{"compound": "TaAu", "space_group": "Cmme, no. 67", "method": "hybrid DFT (HSE06)", "remark": "without LO-TO splitting", "maximum zone-center phonon frequency (no LO-TO splitting) [cm-1]": 187}